We ran rev-vdW-DF2 on Ba2TlNbO6 [R-3] (remark: doubtful: it includes the strain energy of another functional's geometry) and found that its energy relative to the I4/m structure is 0.36 meV/atom.